Calculated properties

Q: What does PET-OMat-S (machine-learned potential) give for HfMoN2 [#187]?
A: The lowest optical phonon frequency at Γ (imaginary shown as negative) is 154.1 cm⁻¹.

Q: What does DFT (LDA) give for 1T-HfSe2 [#164]?
A: The lowest optical phonon frequency at Γ (imaginary shown as negative) is 100.2 cm⁻¹.

Q: What does optB88-vdW give for NiAs-type MoN [P63/mmc] (at 10 GPa)?
A: The lowest optical phonon frequency at Γ (imaginary shown as negative) is 161.6 cm⁻¹.

Q: What does PET-OMat-S (machine-learned potential) give for In5P3As2 [#160]?
A: The lowest optical phonon frequency at Γ (imaginary shown as negative) is 35.23 cm⁻¹.